Calculated properties

[r2SCAN+D3(BJ)-ATM] Y5Ga4 [No. 12]: density of states within about 0.4 eV of the Fermi level = 0.692 states/eV per atom
[HSE06] MoSn5 [No. 140], neutral vacancy on the Mo sublattice (VMo), periodic cell with 24 atoms: density of states within about 0.4 eV of the Fermi level = 0.391 states/eV per atom
[PBEsol] YZr3N4 [No. 65], neutral vacancy on the Zr sublattice (VZr) (site 1 of 2), periodic cell with 32 atoms: density of states within about 0.4 eV of the Fermi level = 0.230 states/eV per atom
[PBEsol] Ru9Zn7Sb8 [No. 225]: density of states within about 0.4 eV of the Fermi level = 0.623 states/eV per atom
[MVS] TaPd [No. 129]: density of states within about 0.4 eV of the Fermi level = 0.535 states/eV per atom
[HSE06] CaPt2B2C [No. 139], neutral Pt self-interstitial (Pt_i), periodic cell with 30 atoms: density of states within about 0.4 eV of the Fermi level = 0.139 states/eV per atom
[PBEsol] Ti2WMoC3 [No. 1], Ta at the Mo position (TaMo), 1-in-4 replacement: density of states within about 0.4 eV of the Fermi level = 0.358 states/eV per atom
[SOGGA] CoAlSi [No. 216], Ir at the Co position (IrCo), 1-in-8 replacement: density of states within about 0.4 eV of the Fermi level = 0.611 states/eV per atom